Calculated properties

* gaseous PH2(NiPr2), name: (diisopropylamino)phosphine: G0W0@ωB97X-D3(BJ)//ωB97X-D3(BJ) (remark: not checked against measurements) binding energy of occupied level 16, counted from the highest, with levels of like energy grouped 20.5 eV, binding energy of occupied level 17, counted from the highest, with levels of like energy grouped 22.4 eV, binding energy of occupied level 18, counted from the highest, with levels of like energy grouped 23.7 eV, binding energy of occupied level 19, counted from the highest, with levels of like energy grouped 25.0 eV, binding energy of occupied level 20, counted from the highest, with levels of like energy grouped 28.1 eV